Calculations on the (100) surface of Gd2B3C2 (Cmmm) (8.5 Å film) with DFT (PBEsol) yield a mean distance to the closest neighbouring atom of 1.771 Å, a z_max − z_min of the slab's atomic positions of 6.808 Å and a smallest interatomic separation of 1.442 Å.